Relaxed structures from a DFT study of Cl on C's site at the Si core of the basal 90° Shockley partial in SiC (P63mc)

They can include metastable forms and reference structures, such as a clean host or a free molecule. Learned potentials proposed many of the starting structures, and made any amorphous part.

The defect in the dipole's cell (C447ClSi448, charge -1), relaxed in r2SCAN:
896
Lattice="19.5304 -20.1947 -1.4829 17.7455 20.1947 1.5496 0 0 12.3107" pbc="T T T"
C 7.016 -2.982 -0.083
Si 5.34 -2.255 -0.099
C 19.118 -17.967 -0.011
Si 20.912 -17.343 -0.02
C 15.698 -15.42 0.009
C 20.991 -15.45 0
Si 17.469 -14.799 0.008
Si 22.782 -14.826 0.002
C 17.503 -12.905 0.022
C 22.817 -12.922 0.025
Si 15.739 -12.275 0.025
Si 21.045 -12.284 0.025
Si 26.389 -12.321 0.049
C 10.428 -10.418 0.028
C 15.736 -10.396 0.038
C 21.052 -10.39 0.039
Si 13.962 -9.781 0.038
Si 19.272 -9.759 0.041
Si 24.622 -9.748 0.045
C 8.648 -7.955 0.006
C 29.974 -7.838 0.048
Si 10.419 -7.361 0.038
C 31.834 -5.319 0.046
Si 6.938 -4.856 -0.031
Si 28.204 -4.568 0.044
C 33.779 -2.816 0.024
C 28.197 -2.574 0.036
Si 32.036 -2.137 0.046
C 26.396 -10.413 0.056
C 13.938 -7.902 0.052
C 19.246 -7.863 0.056
C 24.612 -7.828 0.056
Si 15.693 -7.26 0.058
Si 21.019 -7.231 0.056
Si 26.402 -7.183 0.054
C 10.411 -5.511 0.061
C 15.638 -5.376 0.078
C 20.955 -5.339 0.071
C 26.389 -5.238 0.053
Si 12.136 -4.821 0.081
Si 17.384 -4.728 0.078
Si 22.724 -4.697 0.072
C 12.081 -2.936 0.126
C 17.264 -2.835 0.095
C 22.582 -2.8 0.097
Si 15.471 -2.219 0.111
Si 20.761 -2.182 0.092
Si 26.193 -2.026 0.085
C 15.241 -0.334 0.137
C 20.54 -0.3 0.095
C 25.784 -0.206 0.129
Si 18.745 0.325 0.101
Si 24.012 0.374 0.1
Si 10.319 -2.41 0.153
Si 13.418 0.278 0.189
C 9.895 -0.577 0.45
C 8.31 -0.561 1.102
Si 7.893 -2.394 1.442
C 2.944 -0.319 1.426
Si 4.768 0.292 1.373
C 4.945 2.182 1.437
Si 6.782 2.767 1.441
Si 18.257 -17.33 1.531
C 23.662 -15.473 1.537
C 18.336 -15.438 1.544
Si 20.117 -14.81 1.543
Si 7.768 -7.354 1.538
C 7.781 -5.498 1.522
C 4.447 -2.878 1.453
Si 2.726 -2.214 1.46
C 34.912 -0.289 1.54
C 29.682 -0.177 1.49
Si 36.707 0.336 1.532
Si 31.446 0.393 1.528
C 31.602 2.283 1.548
Si 33.371 2.887 1.549
C 6.823 4.674 1.496
Si 10.431 10.441 1.545
C 15.807 12.309 1.536
C 21.103 12.282 1.536
Si 17.589 12.93 1.532
Si 22.874 12.884 1.536
Si 12.237 12.967 1.532
C 17.655 14.823 1.515
C 22.913 14.761 1.514
Si 14.117 15.478 1.521
Si 19.444 15.45 1.507
C 19.57 17.348 1.48
Si 17.83 17.996 1.488
Si 14.836 -14.775 1.55
C 25.488 -12.951 1.579
C 14.86 -12.892 1.562
C 20.154 -12.911 1.56
Si 13.092 -12.273 1.564
Si 18.386 -12.281 1.563
Si 23.715 -12.294 1.568
C 13.088 -10.406 1.574
C 18.388 -10.393 1.577
C 23.725 -10.388 1.581
Si 11.312 -9.81 1.57
Si 16.613 -9.765 1.58
Si 21.943 -9.752 1.581
Si 27.292 -9.747 1.589
C 11.3 -7.948 1.578
C 16.584 -7.875 1.595
C 21.925 -7.848 1.594
C 27.297 -7.814 1.595
Si 13.051 -7.301 1.592
Si 18.348 -7.243 1.597
Si 23.706 -7.206 1.593
Si 29.087 -7.173 1.58
C 13.015 -5.427 1.616
C 18.286 -5.355 1.613
C 23.663 -5.305 1.604
C 29.101 -5.228 1.589
Si 9.543 -4.921 1.601
Si 14.747 -4.754 1.621
Si 20.044 -4.714 1.613
Si 30.936 -4.66 1.577
Si 25.447 -4.636 1.601
C 14.643 -2.861 1.649
C 19.912 -2.821 1.627
C 31.027 -2.754 1.565
C 25.344 -2.738 1.614
Si 18.108 -2.2 1.634
Si 34.702 -2.182 1.558
Si 23.47 -2.143 1.623
Si 29.235 -2.018 1.587
C 17.897 -0.316 1.643
C 23.18 -0.273 1.635
Si 21.392 0.341 1.63
C 10.507 2.083 1.645
C 15.927 2.202 1.636
C 21.235 2.233 1.613
C 26.428 2.391 1.601
Si 12.299 2.769 1.641
Si 17.69 2.839 1.621
Si 22.979 2.877 1.607
Si 28.164 3.024 1.56
C 12.235 4.67 1.599
C 17.608 4.728 1.597
C 22.915 4.763 1.59
C 28.179 4.875 1.565
Si 8.629 5.286 1.56
Si 14.018 5.332 1.595
Si 19.374 5.367 1.591
Si 24.663 5.425 1.584
Si 29.949 5.451 1.564
C 8.637 7.214 1.555
C 13.992 7.238 1.574
C 19.337 7.259 1.574
C 24.641 7.299 1.574
C 29.955 7.322 1.573
Si 12.204 7.864 1.567
Si 17.557 7.88 1.572
Si 22.869 7.892 1.572
Si 28.179 7.917 1.573
C 12.21 9.773 1.551
C 17.552 9.771 1.555
C 22.857 9.765 1.56
Si 15.778 10.407 1.551
Si 21.09 10.395 1.554
Si 26.397 10.376 1.566
C 9.559 -3.09 1.664
Si 12.862 -2.262 1.674
Si 16.09 0.309 1.665
Si 26.643 0.528 1.696
C 12.569 -0.379 1.755
Si 10.701 0.184 1.888
Si 7.496 0.206 2.75
C 5.627 -0.361 2.883
Si 6.938 -4.856 3.046
C 7.016 -2.982 2.995
Si 5.34 -2.255 2.979
Si 2.088 0.322 2.976
Si 28.814 0.549 2.994
C 7.688 2.103 2.97
C 2.252 2.213 2.996
Si 4.064 2.826 2.985
Si 5.933 5.331 3.037
Si 22.077 15.42 3.045
C 16.921 17.362 3.034
C 19.117 -17.967 3.066
Si 20.912 -17.343 3.057
C 15.696 -15.42 3.087
C 20.991 -15.45 3.077
Si 17.468 -14.799 3.086
Si 22.782 -14.826 3.079
C 17.502 -12.906 3.1
C 22.817 -12.921 3.102
Si 15.738 -12.276 3.103
Si 21.045 -12.284 3.102
Si 26.39 -12.314 3.122
C 10.428 -10.418 3.106
C 15.736 -10.396 3.116
C 21.052 -10.389 3.116
C 26.399 -10.396 3.126
Si 13.962 -9.781 3.116
Si 19.272 -9.758 3.119
Si 24.621 -9.744 3.122
C 8.648 -7.955 3.083
C 13.938 -7.902 3.13
C 19.247 -7.862 3.133
C 24.616 -7.825 3.131
C 29.975 -7.821 3.132
Si 10.419 -7.361 3.116
Si 15.692 -7.26 3.136
Si 21.02 -7.229 3.134
Si 26.404 -7.171 3.133
C 10.411 -5.511 3.138
C 20.962 -5.336 3.147
C 31.825 -5.315 3.118
C 26.384 -5.246 3.139
Si 22.735 -4.689 3.146
Si 28.187 -4.573 3.123
C 33.763 -2.811 3.096
C 28.174 -2.588 3.107
Si 31.998 -2.14 3.095
C 32.276 -0.257 3.069
Si 34.062 0.353 3.077
C 34.221 2.244 3.085
C 23.854 2.262 3.147
C 29.012 2.408 3.087
Si 9.545 2.692 3.137
Si 20.345 2.854 3.15
Si 30.769 2.944 3.088
Si 25.566 2.96 3.138
C 9.529 4.624 3.117
C 14.931 4.71 3.139
C 20.269 4.74 3.132
C 25.543 4.829 3.123
C 30.817 4.82 3.1
Si 11.319 5.297 3.129
Si 16.704 5.355 3.132
Si 22.027 5.382 3.126
Si 27.298 5.465 3.107
C 11.311 7.219 3.108
C 16.67 7.253 3.113
C 21.993 7.268 3.113
C 27.293 7.327 3.111
Si 9.53 7.867 3.094
Si 14.883 7.874 3.11
Si 20.219 7.883 3.11
Si 25.518 7.909 3.112
C 9.537 9.786 3.084
C 14.884 9.772 3.093
C 20.208 9.767 3.095
C 25.511 9.771 3.105
Si 13.105 10.417 3.087
Si 18.44 10.403 3.091
Si 23.738 10.383 3.096
C 13.132 12.328 3.075
C 18.463 12.299 3.074
C 23.741 12.257 3.08
Si 14.924 12.942 3.073
Si 20.238 12.917 3.071
C 14.992 14.839 3.06
C 20.297 14.806 3.05
Si 16.792 15.463 3.053
C 15.637 -5.377 3.156
Si 12.136 -4.821 3.159
Si 17.383 -4.728 3.155
C 12.081 -2.936 3.203
C 17.261 -2.836 3.171
C 22.606 -2.796 3.157
Si 10.319 -2.41 3.231
Si 15.47 -2.219 3.188
Si 20.776 -2.183 3.161
Si 26.204 -2.048 3.156
C 15.24 -0.335 3.214
C 20.545 -0.301 3.167
C 25.788 -0.215 3.213
Si 18.748 0.324 3.175
Si 24.016 0.368 3.178
C 13.238 2.17 3.191
C 18.592 2.217 3.16
Si 15.011 2.819 3.171
Si 13.418 0.278 3.266
C 9.895 -0.577 3.527
C 8.31 -0.561 4.18
C 4.447 -2.878 4.531
Si 7.893 -2.394 4.52
Si 2.726 -2.214 4.539
C 2.944 -0.319 4.504
Si 4.768 0.292 4.451
C 4.945 2.182 4.514
Si 6.783 2.766 4.519
C 18.029 19.892 4.549
Si 18.258 -17.329 4.608
C 23.662 -15.473 4.614
C 18.337 -15.438 4.621
Si 14.836 -14.775 4.628
Si 20.117 -14.809 4.62
C 14.859 -12.892 4.64
C 20.154 -12.911 4.637
Si 13.091 -12.274 4.642
Si 18.386 -12.281 4.641
Si 23.715 -12.294 4.645
Si 11.312 -9.81 4.648
Si 7.768 -7.354 4.616
C 7.781 -5.498 4.6
C 31.024 -2.752 4.637
Si 34.701 -2.182 4.625
Si 29.232 -2.016 4.595
C 34.91 -0.289 4.613
C 29.66 -0.172 4.557
Si 36.705 0.336 4.607
Si 31.434 0.393 4.597
C 31.599 2.282 4.624
Si 33.369 2.886 4.624
Si 28.161 3.02 4.632
C 6.824 4.672 4.573
C 28.178 4.872 4.641
Si 8.628 5.287 4.637
Si 29.948 5.45 4.641
C 8.636 7.217 4.631
Si 12.203 7.866 4.645
Si 17.557 7.88 4.649
Si 22.869 7.892 4.649
C 12.207 9.778 4.629
C 17.552 9.771 4.633
C 22.857 9.765 4.637
Si 10.429 10.442 4.622
Si 15.777 10.407 4.629
Si 21.09 10.395 4.631
Si 26.397 10.376 4.644
C 15.806 12.308 4.613
C 21.103 12.282 4.613
Si 17.589 12.93 4.61
Si 22.874 12.884 4.614
Si 12.245 12.973 4.612
C 17.657 14.823 4.593
C 22.913 14.761 4.592
Si 14.112 15.484 4.595
Si 19.445 15.45 4.585
C 19.572 17.347 4.557
Si 17.833 17.996 4.565
C 25.488 -12.951 4.651
C 13.088 -10.407 4.652
C 18.388 -10.392 4.654
C 23.725 -10.388 4.657
Si 16.613 -9.765 4.657
Si 21.943 -9.752 4.658
Si 27.292 -9.747 4.669
C 11.3 -7.948 4.656
C 16.584 -7.875 4.672
C 21.925 -7.848 4.67
C 27.297 -7.814 4.669
Si 13.051 -7.301 4.67
Si 18.348 -7.243 4.674
Si 23.706 -7.206 4.673
Si 29.086 -7.172 4.681
C 13.015 -5.427 4.694
C 18.286 -5.355 4.689
C 23.662 -5.305 4.683
C 29.1 -5.227 4.659
Si 9.543 -4.921 4.679
Si 14.747 -4.754 4.699
Si 20.044 -4.713 4.687
Si 30.935 -4.659 4.656
Si 25.446 -4.637 4.685
C 9.559 -3.09 4.742
C 14.643 -2.861 4.726
C 19.912 -2.821 4.695
C 25.342 -2.739 4.697
Si 18.108 -2.2 4.707
Si 23.467 -2.143 4.693
C 17.897 -0.315 4.717
C 23.17 -0.274 4.71
Si 16.09 0.309 4.741
Si 21.387 0.341 4.703
C 10.508 2.083 4.723
C 15.927 2.202 4.713
C 21.233 2.234 4.69
C 26.423 2.392 4.679
Si 12.299 2.77 4.718
Si 17.689 2.839 4.696
Si 22.977 2.878 4.682
C 12.235 4.672 4.676
C 17.608 4.728 4.674
C 22.914 4.763 4.667
Si 14.017 5.333 4.673
Si 19.374 5.367 4.667
Si 24.663 5.426 4.661
C 13.991 7.24 4.652
C 19.337 7.259 4.651
C 24.641 7.299 4.652
C 29.955 7.321 4.651
Si 28.179 7.917 4.651
Si 12.862 -2.262 4.751
C 12.57 -0.379 4.833
Si 26.617 0.528 4.778
Si 10.701 0.184 4.965
Si 7.496 0.206 5.828
C 5.627 -0.361 5.96
C 7.688 2.103 6.047
C 19.117 -17.967 6.143
Si 20.912 -17.343 6.135
Si 6.938 -4.856 6.124
C 7.017 -2.983 6.073
Si 5.34 -2.255 6.057
Si 32.034 -2.135 6.143
C 32.278 -0.252 6.14
Si 2.087 0.322 6.053
Si 34.066 0.356 6.149
Si 28.785 0.565 6.064
C 2.251 2.213 6.073
Si 4.063 2.826 6.062
Si 5.933 5.331 6.112
Si 14.923 12.942 6.149
Si 20.238 12.917 6.149
C 14.991 14.839 6.133
C 20.297 14.806 6.128
Si 22.077 15.42 6.123
Si 16.792 15.463 6.128
C 16.92 17.362 6.108
C 15.699 -15.417 6.164
C 20.991 -15.45 6.155
Si 17.47 -14.797 6.163
Si 22.782 -14.826 6.157
C 17.503 -12.904 6.177
C 22.817 -12.922 6.178
Si 15.738 -12.276 6.181
Si 21.045 -12.284 6.179
Si 26.388 -12.321 6.196
C 10.429 -10.419 6.184
C 15.736 -10.396 6.193
C 21.052 -10.39 6.193
C 26.395 -10.414 6.196
Si 13.962 -9.781 6.194
Si 19.272 -9.759 6.196
Si 24.622 -9.748 6.2
C 8.648 -7.955 6.161
C 13.938 -7.902 6.207
C 19.246 -7.863 6.21
C 24.612 -7.828 6.207
C 29.973 -7.836 6.216
Si 10.419 -7.361 6.194
Si 15.693 -7.26 6.213
Si 21.019 -7.231 6.212
Si 26.401 -7.184 6.212
C 10.411 -5.511 6.216
C 15.638 -5.376 6.233
C 20.955 -5.339 6.222
C 31.833 -5.318 6.19
C 26.389 -5.239 6.226
Si 12.136 -4.821 6.236
Si 17.385 -4.728 6.232
Si 22.724 -4.697 6.221
Si 28.202 -4.567 6.202
C 17.264 -2.835 6.248
C 22.581 -2.8 6.219
C 33.777 -2.815 6.168
C 28.192 -2.572 6.182
Si 20.76 -2.182 6.231
Si 26.187 -2.027 6.226
C 20.537 -0.3 6.241
C 18.589 2.218 6.237
C 34.222 2.246 6.161
C 23.848 2.267 6.226
C 29.009 2.412 6.162
Si 9.545 2.692 6.215
Si 15.011 2.819 6.248
Si 20.342 2.855 6.225
Si 30.768 2.946 6.163
Si 25.564 2.961 6.217
C 9.529 4.624 6.194
C 14.931 4.71 6.216
C 20.267 4.741 6.208
C 25.542 4.829 6.202
C 30.816 4.82 6.177
Si 11.319 5.298 6.206
Si 16.705 5.355 6.209
Si 22.025 5.384 6.202
Si 27.3 5.459 6.186
C 11.311 7.219 6.185
C 16.67 7.253 6.191
C 21.993 7.27 6.19
C 27.294 7.323 6.189
Si 9.53 7.867 6.171
Si 14.883 7.874 6.188
Si 20.218 7.884 6.187
Si 25.519 7.907 6.19
C 9.537 9.786 6.159
C 14.884 9.772 6.17
C 20.208 9.768 6.173
C 25.511 9.77 6.183
Si 13.105 10.417 6.166
Si 18.439 10.403 6.169
Si 23.739 10.383 6.174
C 13.132 12.328 6.153
C 18.463 12.299 6.151
C 23.741 12.257 6.157
C 12.081 -2.936 6.281
Si 10.319 -2.41 6.309
Si 15.471 -2.219 6.265
C 15.241 -0.334 6.291
C 25.755 -0.209 6.285
Si 13.418 0.278 6.343
Si 18.743 0.325 6.251
Si 23.995 0.375 6.251
C 13.239 2.17 6.268
C 9.895 -0.577 6.605
C 8.31 -0.561 7.257
Si 29.438 -1.922 7.428
Si 4.768 0.292 7.528
C 4.447 -2.878 7.608
Si 7.893 -2.394 7.598
Si 2.725 -2.214 7.616
C 2.943 -0.319 7.581
C 29.691 -0.136 7.623
C 4.945 2.182 7.592
Si 6.782 2.767 7.596
C 6.823 4.674 7.65
C 19.57 17.348 7.635
Si 17.829 17.996 7.642
C 18.026 19.893 7.625
Si 18.26 -17.327 7.686
C 23.662 -15.472 7.691
C 18.338 -15.437 7.699
Si 14.836 -14.776 7.706
Si 20.118 -14.809 7.698
C 25.49 -12.95 7.731
C 14.859 -12.892 7.718
C 20.155 -12.911 7.715
Si 13.091 -12.274 7.719
Si 18.387 -12.28 7.718
Si 23.716 -12.295 7.722
C 13.088 -10.407 7.729
C 18.389 -10.392 7.732
C 23.725 -10.393 7.733
Si 11.312 -9.81 7.725
Si 16.613 -9.765 7.735
Si 21.944 -9.754 7.736
Si 27.286 -9.764 7.736
C 11.301 -7.948 7.733
C 16.584 -7.875 7.75
C 21.923 -7.851 7.747
C 27.276 -7.865 7.717
Si 7.768 -7.354 7.694
Si 13.052 -7.301 7.748
C 7.781 -5.498 7.677
C 29.143 -5.232 7.678
Si 30.939 -4.667 7.719
C 31.067 -2.754 7.706
C 25.283 -2.742 7.743
Si 34.698 -2.18 7.707
C 34.907 -0.287 7.69
Si 36.705 0.336 7.684
Si 31.462 0.417 7.676
C 31.606 2.293 7.7
Si 33.376 2.892 7.702
Si 28.163 3.008 7.715
C 22.912 4.768 7.744
C 28.179 4.864 7.722
Si 8.629 5.286 7.714
Si 19.374 5.367 7.745
Si 24.662 5.426 7.739
Si 29.947 5.447 7.719
C 8.637 7.214 7.708
C 13.992 7.238 7.729
C 19.337 7.26 7.729
C 24.641 7.299 7.73
C 29.954 7.318 7.729
Si 12.204 7.864 7.723
Si 17.557 7.88 7.727
Si 22.868 7.892 7.727
Si 28.179 7.916 7.729
C 12.209 9.774 7.706
C 17.552 9.771 7.71
C 22.857 9.765 7.715
Si 10.431 10.442 7.698
Si 15.778 10.407 7.707
Si 21.09 10.395 7.709
Si 26.397 10.376 7.721
C 15.807 12.309 7.69
C 21.103 12.282 7.691
Si 17.589 12.93 7.687
Si 22.874 12.884 7.691
Si 12.235 12.967 7.692
C 17.655 14.824 7.67
C 22.913 14.761 7.67
Si 14.115 15.478 7.669
Si 19.444 15.45 7.663
Si 18.348 -7.243 7.752
Si 23.71 -7.216 7.757
Si 29.051 -7.182 7.804
C 13.015 -5.427 7.771
C 18.286 -5.355 7.767
C 23.647 -5.311 7.757
Si 9.543 -4.921 7.756
Si 14.747 -4.754 7.776
Si 20.043 -4.714 7.765
Si 25.423 -4.652 7.766
C 9.559 -3.09 7.819
C 14.644 -2.861 7.804
C 19.913 -2.82 7.775
Si 12.862 -2.261 7.829
Si 18.107 -2.199 7.786
Si 23.396 -2.137 7.751
C 17.896 -0.315 7.796
C 23.15 -0.265 7.786
Si 16.09 0.309 7.819
Si 21.37 0.347 7.78
Si 26.625 0.519 7.817
C 10.508 2.083 7.8
C 15.927 2.202 7.79
C 21.227 2.238 7.767
C 26.423 2.386 7.756
Si 12.3 2.769 7.795
Si 17.689 2.84 7.774
Si 22.969 2.887 7.757
C 12.235 4.67 7.753
C 17.608 4.728 7.751
Si 14.018 5.332 7.75
C 12.57 -0.379 7.91
Si 10.702 0.184 8.043
Si 7.496 0.206 8.905
C 5.626 -0.361 9.038
Si 5.34 -2.255 9.134
Si 2.087 0.322 9.13
C 7.688 2.103 9.125
Si 4.063 2.827 9.14
C 19.118 -17.966 9.222
Si 20.913 -17.343 9.213
C 15.7 -15.417 9.242
C 20.991 -15.449 9.233
Si 17.471 -14.797 9.241
Si 22.783 -14.826 9.235
C 8.648 -7.955 9.239
Si 6.938 -4.856 9.202
C 7.016 -2.982 9.15
C 32.278 -0.241 9.224
Si 34.07 0.359 9.231
Si 28.79 0.527 9.188
C 2.251 2.214 9.151
C 34.224 2.248 9.239
C 29.015 2.386 9.245
Si 30.771 2.941 9.245
Si 5.934 5.331 9.191
Si 9.532 7.863 9.248
C 9.539 9.778 9.236
C 14.885 9.771 9.248
Si 13.106 10.413 9.244
Si 18.439 10.403 9.246
C 13.137 12.327 9.229
C 18.462 12.299 9.229
C 23.741 12.257 9.235
Si 14.924 12.943 9.226
Si 20.238 12.917 9.226
C 14.988 14.841 9.214
C 20.297 14.806 9.206
Si 22.076 15.42 9.2
Si 16.79 15.464 9.207
C 16.917 17.363 9.187
C 17.504 -12.904 9.255
C 22.818 -12.922 9.257
Si 15.739 -12.275 9.258
Si 21.046 -12.285 9.257
Si 26.39 -12.317 9.278
C 10.429 -10.418 9.261
C 15.736 -10.396 9.271
C 21.052 -10.39 9.272
C 26.397 -10.407 9.281
Si 13.962 -9.781 9.271
Si 19.273 -9.759 9.274
Si 24.618 -9.747 9.278
C 13.939 -7.902 9.285
C 19.246 -7.863 9.288
C 30.017 -7.874 9.287
C 24.615 -7.845 9.287
Si 10.42 -7.361 9.271
Si 15.693 -7.26 9.291
Si 21.019 -7.232 9.289
Si 26.454 -7.194 9.288
C 10.411 -5.511 9.294
C 15.638 -5.376 9.311
C 20.955 -5.339 9.302
C 26.306 -5.264 9.297
Si 28.19 -5.349 9.283
C 31.821 -5.311 9.273
Si 12.137 -4.821 9.314
Si 17.385 -4.728 9.31
Si 22.725 -4.697 9.302
C 17.265 -2.835 9.327
C 22.585 -2.796 9.313
C 33.764 -2.807 9.251
Cl 28.144 -2.454 9.265
Si 15.471 -2.219 9.343
Si 20.758 -2.18 9.317
Si 32.018 -2.116 9.25
Si 25.734 -1.948 9.315
C 20.537 -0.298 9.325
Si 18.742 0.326 9.332
Si 23.959 0.409 9.33
C 13.239 2.169 9.346
C 18.589 2.218 9.316
C 23.838 2.283 9.301
Si 9.544 2.692 9.292
Si 15.011 2.818 9.326
Si 20.341 2.857 9.306
Si 25.564 2.959 9.294
C 9.529 4.623 9.271
C 14.932 4.709 9.294
C 20.267 4.742 9.287
C 25.541 4.827 9.279
C 30.816 4.817 9.256
Si 11.32 5.295 9.284
Si 16.705 5.354 9.287
Si 22.025 5.384 9.282
Si 27.299 5.46 9.263
C 11.312 7.215 9.263
C 16.671 7.252 9.268
C 21.993 7.27 9.268
C 27.293 7.324 9.266
Si 14.885 7.872 9.265
Si 20.218 7.884 9.266
Si 25.519 7.908 9.267
C 20.208 9.768 9.25
C 25.511 9.77 9.261
Si 23.738 10.383 9.252
C 12.081 -2.936 9.359
Si 10.319 -2.41 9.386
C 15.241 -0.334 9.369
C 25.728 -0.162 9.36
Si 13.418 0.278 9.421
C 9.895 -0.577 9.682
C 8.31 -0.561 10.335
Si 4.767 0.292 10.606
C 4.447 -2.878 10.686
Si 7.893 -2.394 10.675
Si 2.725 -2.214 10.694
C 2.943 -0.319 10.659
C 4.945 2.183 10.67
Si 6.782 2.767 10.674
C 6.823 4.673 10.728
C 17.655 14.823 10.748
C 22.913 14.761 10.747
Si 14.11 15.485 10.75
Si 19.444 15.45 10.74
C 19.57 17.348 10.712
Si 17.829 17.997 10.72
C 18.026 19.893 10.703
Si 18.259 -17.328 10.765
C 23.662 -15.472 10.77
C 18.338 -15.437 10.777
Si 14.838 -14.773 10.784
Si 20.118 -14.809 10.776
C 25.49 -12.95 10.811
C 14.86 -12.891 10.795
C 20.155 -12.911 10.793
Si 13.092 -12.274 10.797
Si 18.387 -12.281 10.796
Si 23.716 -12.295 10.802
C 13.088 -10.406 10.807
C 18.389 -10.393 10.81
C 23.725 -10.393 10.815
Si 11.312 -9.81 10.803
Si 16.613 -9.765 10.812
Si 21.944 -9.754 10.814
Si 27.287 -9.763 10.832
C 11.301 -7.948 10.811
C 16.584 -7.875 10.827
C 21.923 -7.851 10.827
Si 7.768 -7.354 10.771
Si 13.052 -7.3 10.825
Si 18.348 -7.243 10.83
Si 23.71 -7.216 10.82
Si 29.055 -7.184 10.771
C 7.781 -5.498 10.755
C 13.015 -5.426 10.849
C 18.286 -5.355 10.846
C 23.647 -5.311 10.841
Si 9.543 -4.921 10.834
Si 20.043 -4.714 10.845
Si 25.423 -4.652 10.833
Si 30.941 -4.67 10.825
C 31.069 -2.757 10.807
Si 34.699 -2.18 10.786
C 34.91 -0.287 10.77
C 29.707 -0.146 10.758
Si 36.706 0.336 10.763
Si 31.47 0.414 10.77
C 21.229 2.237 10.847
C 31.609 2.293 10.783
C 26.427 2.388 10.832
Si 22.97 2.886 10.844
Si 33.377 2.893 10.782
Si 28.166 3.013 10.791
C 12.236 4.669 10.832
C 17.608 4.728 10.83
C 22.912 4.768 10.825
C 28.18 4.867 10.796
Si 8.629 5.286 10.793
Si 14.019 5.329 10.828
Si 19.373 5.367 10.824
Si 24.663 5.426 10.818
Si 29.949 5.449 10.797
C 8.638 7.213 10.787
C 13.996 7.233 10.807
C 19.337 7.26 10.807
C 24.641 7.299 10.807
C 29.955 7.32 10.806
Si 12.209 7.856 10.8
Si 17.557 7.88 10.805
Si 22.868 7.892 10.805
Si 28.179 7.917 10.806
C 12.217 9.759 10.784
C 17.552 9.771 10.788
C 22.857 9.765 10.793
Si 10.442 10.421 10.777
Si 15.778 10.407 10.784
Si 21.09 10.395 10.787
Si 26.397 10.376 10.799
C 15.806 12.309 10.768
C 21.103 12.282 10.769
Si 17.589 12.93 10.765
Si 22.874 12.884 10.769
Si 12.248 12.962 10.767
C 27.278 -7.864 10.857
C 29.146 -5.238 10.883
Si 14.747 -4.754 10.854
C 9.559 -3.09 10.897
C 14.644 -2.861 10.882
C 19.913 -2.82 10.859
C 25.283 -2.742 10.881
Si 12.862 -2.261 10.907
Si 18.108 -2.2 10.866
Si 23.397 -2.137 10.876
C 17.897 -0.315 10.876
C 23.158 -0.266 10.872
Si 16.09 0.309 10.898
Si 21.374 0.347 10.866
Si 26.649 0.525 10.922
C 10.507 2.082 10.878
C 15.927 2.202 10.869
Si 12.299 2.768 10.873
Si 17.689 2.839 10.854
C 12.57 -0.379 10.988
Si 29.437 -1.925 11.062
Si 10.702 0.184 11.121
Si 7.496 0.206 11.983
C 5.627 -0.361 12.115
Si 2.087 0.322 12.208
C 7.688 2.103 12.203
C 2.252 2.213 12.229
Si 4.063 2.827 12.218
C 32.292 -0.254 12.308
Si 34.073 0.356 12.313
Si 28.809 0.568 12.274
C 34.224 2.246 12.318
C 29.016 2.419 12.326
Si 30.774 2.95 12.326
C 9.529 4.623 12.349
C 30.819 4.824 12.334
Si 5.934 5.331 12.269
Si 27.3 5.461 12.34
C 11.312 7.215 12.341
C 16.671 7.252 12.347
C 21.993 7.269 12.347
C 27.294 7.325 12.343
Si 9.532 7.863 12.327
Si 14.884 7.872 12.343
Si 20.218 7.884 12.344
Si 25.519 7.908 12.345
C 9.539 9.778 12.317
C 14.885 9.771 12.326
C 20.208 9.768 12.328
C 25.511 9.77 12.338
Si 13.106 10.413 12.32
Si 18.439 10.403 12.324
Si 23.739 10.383 12.33
C 13.136 12.327 12.309
C 18.462 12.299 12.307
C 23.741 12.257 12.313
Si 14.924 12.943 12.306
Si 20.238 12.917 12.304
C 14.988 14.841 12.29
C 20.297 14.806 12.283
Si 22.076 15.42 12.278
Si 16.79 15.464 12.284
C 16.918 17.363 12.264
C 13.238 2.169 12.424
C 18.59 2.218 12.394
C 23.853 2.265 12.378
Si 9.544 2.692 12.37
Si 15.011 2.818 12.405
Si 20.343 2.855 12.386
Si 25.568 2.958 12.372
C 14.932 4.709 12.373
C 20.268 4.741 12.366
C 25.543 4.827 12.356
Si 11.32 5.295 12.362
Si 16.705 5.354 12.366
Si 22.026 5.384 12.362
C 18.026 19.893 13.781
